First-principles data

A neutral nickel-on-rhodium antisite (Ni_Rh) (site 3 of 3) in Rh5Ni2 (space group #139) (35-atom simulation cell) was studied in r2SCAN+rVV10, where its density of electronic states g(E) within roughly 0.4 eV on either side of the Fermi level equals 1.279 states/eV per atom, its spin polarization near the Fermi level equals -18.27 %, its total spin magnetic moment of the cell equals 16.47 μB and its largest atomic spin magnetic moment equals 0.937 μB.
Within WC, Ti5V3Al2N6 (space group #156) is found to have a density of electronic states g(E) within roughly 0.4 eV on either side of the Fermi level of 0.526 states/eV per atom.
Within r2SCAN meta-GGA, a neutral rhodium-on-indium antisite (Rh_In) in LaRhIn (space group #157) (27-atom simulation cell) is found to have a density of electronic states g(E) within roughly 0.4 eV on either side of the Fermi level of 0.692 states/eV per atom.
A lithium-for-gallium substitution (Li_Ga) in Ca3Mg2Ga (space group #12) (on 1 of 6 sublattice sites) was studied in GGA-PBEsol, where its density of electronic states g(E) within roughly 0.4 eV on either side of the Fermi level equals 0.723 states/eV per atom.
V3Mo8 (space group #12) was studied in BEEF-vdW, where its density of electronic states g(E) within roughly 0.4 eV on either side of the Fermi level equals 0.595 states/eV per atom.
La2ZnGe (space group #225) was studied in HSE06 hybrid DFT, where its density of electronic states g(E) within roughly 0.4 eV on either side of the Fermi level equals 0.515 states/eV per atom.
Within r2SCAN meta-GGA, a neutral vacant germanium site (Va_Ge) (5-fold site) in LaRuGe3 (space group #107) (25-atom simulation cell) is found to have a density of electronic states g(E) within roughly 0.4 eV on either side of the Fermi level of 0.459 states/eV per atom.
Within HSE06 hybrid DFT, a neutral C vacancy (site 4 of 4) in Ti5NbAl2C4 (space group P3m1) (48-atom cell) is found to have a density of electronic states g(E) within roughly 0.4 eV on either side of the Fermi level of 0.272 states/eV per atom.
Within HSE06 hybrid DFT, a neutral zirconium-on-iodine antisite (Zr_I) (3-fold site) in Zr6BI12 (space group #148) (38-atom simulation cell) is found to have a density of electronic states g(E) within roughly 0.4 eV on either side of the Fermi level of 0.173 states/eV per atom.
A neutral Se vacancy (next to 3 Cu and 1 In) in Cu2InSe2S (space group Cc) (36-atom cell) was studied in r2SCAN+D3(BJ), where its density of electronic states g(E) within roughly 0.4 eV on either side of the Fermi level equals 0.408 states/eV per atom.
Within MS1, Zr5Ti4Ir4 (space group #87) is found to have a density of electronic states g(E) within roughly 0.4 eV on either side of the Fermi level of 0.905 states/eV per atom.
Within HSE06 hybrid DFT, a neutral vacant boron site (Va_B) in Ni2B (space group #225) (24-atom simulation cell) is found to have a density of electronic states g(E) within roughly 0.4 eV on either side of the Fermi level of 0.383 states/eV per atom.
A niobium-for-molybdenum substitution (Nb_Mo) in A15 Mo3Pt (on 1 of 24 sublattice sites) was studied in GGA-PBEsol, where its density of electronic states g(E) within roughly 0.4 eV on either side of the Fermi level equals 0.990 states/eV per atom.
Ba3Pd4Zn4 (space group #121) was studied in optPBE-vdW, where its density of electronic states g(E) within roughly 0.4 eV on either side of the Fermi level equals 0.557 states/eV per atom.
Zr3NbSe8 (space group #166) was studied in rev-vdW-DF2, where its density of electronic states g(E) within roughly 0.4 eV on either side of the Fermi level equals 0.350 states/eV per atom.
Within r2SCAN meta-GGA, Ag3GaAl2 (space group #59) (remark: doubtful) is found to have a density of electronic states g(E) within roughly 0.4 eV on either side of the Fermi level of 0.213 states/eV per atom.